Calculated properties

DFT (r2SCAN) run on Be,O-codoped wurtzite GaN with 8.33% of the cation sites occupied by Be and 8.33% of the anion sites by O, stress-free, one quasi-random Ga44Be4N44O4 cell (remark: not checked against measurements) finished: ε⊥(0) relative to c at fixed strain = 10.25, static relative permittivity εr along c at constant strain = 11.12